Task: estimate the PET-OMAD-S (machine-learned potential) result for tetragonal ZrRhAl5 (P4/mmm, No. 123).
Answer: volume 16.6 Å³/atom

Task: estimate the GGA-PBEsol result for monoclinic CuPt7Ge2 (Cm, No. 8).
Answer: volume 15.6 Å³/atom

Task: estimate the r²SCAN result for triclinic Mg2ScWS3O3 (P1, No. 1).
Answer: volume 15.8 Å³/atom

Task: estimate the r²SCAN result for Cs2Li4Br5Cl (I-42m) (at 0.5 GPa).
Answer: volume 28.5 Å³/atom

Q: What does PET-OMat-S+D3(BJ) (machine-learned potential) give for triclinic Zn4Sn3GeN8 (P1, No. 1) (external pressure of 5 GPa)?
A: The volume is 12.6 Å³/atom.

Task: estimate the r²SCAN result for cubic Pt4AlGa3Ge4 (P-43m, No. 215).
Answer: volume 17.6 Å³/atom

Q: What does r²SCAN+rVV10 give for monoclinic LiBiS (P21/m, No. 11)?
A: The volume is 24.3 Å³/atom.

Q: What does PET-MAD-S 1.6 (machine-learned potential) give for cubic Mg6SnS8 (Fm-3m, No. 225)?
A: The volume is 18.9 Å³/atom.

Task: estimate the GGA-PBEsol result for orthorhombic Ge5C (Imm2, No. 44).
Answer: volume 18.6 Å³/atom

Q: What does r²SCAN+D3(BJ) give for trigonal KYSe2 (P-3m1, No. 164)?
A: The volume is 28.9 Å³/atom.

Task: estimate the AM05 result for rhombohedral ZrHgS2 (R-3m, No. 166).
Answer: volume 22.8 Å³/atom

Task: estimate the HSE06 result for orthorhombic K2Ag2TiS4 (C222, No. 21).
Answer: volume 26.0 Å³/atom